DFT results

Q: What does r2SCAN+rVV10 give for HfCl4 adsorbed on a full inhibitor layer of aniline (bound by aniline → C6H6N* + ½ H2; 3.9 per nm²), less one molecule per cell, on bare Cu(100) (1.01 nm² cell) (remark: the inhibitors move aside, over an unknown barrier)?
A: The shortest distance from the molecule's Cl to the surface's Cu is 2.46 Å, the shortest distance from the molecule's Hf to an inhibitor's N is 2.08 Å, the height of the precursor's Hf above the undisturbed layer's top heavy atom is -1.5 Å and the net Bader charge of the adsorbed molecule is -0.16 e.